First-principles data

Task: estimate the r²SCAN result for the Mg-Ti-Ir-Cu compound MgTiIrCu (F-43m, cubic).
Answer: R(450 nm) 42 %, R(550 nm) 49 %, R(633 nm) 53 % and R(650 nm) 52 %

Q: What does r²SCAN+rVV10 give for strontium uranium selenide (Sr2USe4) (Pbam, orthorhombic)?
A: The mean Bader atomic volume of strontium is 19.8 Å³, the mean Bader atomic volume of uranium is 21.1 Å³ and the mean Bader atomic volume of selenium is 37.2 Å³.

Task: estimate the r²SCAN result for RhPtGa2 (P4/mmm).
Answer: R(450 nm) 47 %, R(550 nm) 46 %, R(633 nm) 49 % and R(650 nm) 51 %

Q: What does r²SCAN give for lanthanum gold indium germanide (LaAu2InGe) (P4/nmm, tetragonal)?
A: The ρλ along the worst axis is 20.3 ×10⁻¹⁶ Ω m².

Task: estimate the r²SCAN result for the V-W-Ir compound V4WIr5 (P4/mmm, tetragonal).
Answer: ⟨q_Bader⟩(V) 1.20 e, ⟨q_Bader⟩(W) 0.92 e and ⟨q_Bader⟩(Ir) -1.14 e

Task: estimate the r²SCAN+U result for Fe2Ti3W(PO4)6 (P1, triclinic).
Answer: ⟨q_Bader⟩(Fe) 1.57 e, ⟨q_Bader⟩(Ti) 2.38 e, ⟨q_Bader⟩(W) 2.21 e, ⟨q_Bader⟩(P) 3.90 e and ⟨q_Bader⟩(O) -1.50 e

Q: What does r²SCAN+rVV10 give for CuIn4AlSe8 (P-42m)?
A: The minimum Al–Se interatomic distance is 2.41 Å, the minimum Cu–Se interatomic distance is 2.42 Å and the minimum In–Se interatomic distance is 2.56 Å.

Q: What does r²SCAN+U give for Tl3VF6 (R-3m)?
A: The hole eff. mass (ab plane) is 12 m_e.

Q: What does r²SCAN+rVV10 give for HfSe3 (P21/m)?
A: The bulk modulus B is 39 GPa.

Task: estimate the r²SCAN result for barium copper antimonide (BaCu2Sb2) (C2/m, monoclinic).
Answer: minimum Cu–Sb interatomic distance 2.62 Å and minimum Ba–Cu interatomic distance 3.38 Å

Task: estimate the r²SCAN result for palladium bismuth sulfide (Pd8Bi2S) (Immm, orthorhombic).
Answer: ⟨q_Bader⟩(Pd) -0.11 e, ⟨q_Bader⟩(Bi) 0.60 e and ⟨q_Bader⟩(S) -0.33 e

Q: What does r²SCAN+rVV10 give for AuGeTe (P1, triclinic)?
A: The absorption cross section per unit volume of a small sphere in water from 400 to 700 nm is 11 μm²/μm³ and the absorption cross section per unit volume of a small sphere in water from 700 to 1350 nm is 3.0 μm²/μm³.